First-principles data

Ti-substituted ZnO (P63mc, Zn-site dopant fraction 2.78%, dopant concentration 1.2×10²¹ cm⁻³), periodic array of neutral dopants, at the undoped r2SCAN lattice, no spin-orbit coupling by r²SCAN (remark: not checked against measurements) → mean energy of the second-lowest Ti d level in the conduction band (above the valence band edge) 2.99 eV, bottom of the second-lowest Ti d level in the conduction band (above the valence band edge) 2.96 eV, top of the second-lowest Ti d level in the conduction band (above the valence band edge) 3.04 eV, filling of the second-lowest Ti d level in the conduction band 0.0 %, share on Ti of the second-lowest Ti d level in the conduction band 80 %
P6_3mc ZnO with a substitutional Ti_Zn concentration of 8.8×10²⁰ cm⁻³ (2.08% of Zn sites), periodic array of neutral dopants, at the undoped r2SCAN lattice, no spin-orbit coupling by LAK on r²SCAN geometries (remark: not checked against measurements) → mean energy of the second-lowest Ti d level in the conduction band (above the valence band edge) 4.06 eV, bottom of the second-lowest Ti d level in the conduction band (above the valence band edge) 3.79 eV, top of the second-lowest Ti d level in the conduction band (above the valence band edge) 4.34 eV, filling of the second-lowest Ti d level in the conduction band 0.0 %, share on Ti of the second-lowest Ti d level in the conduction band 53 %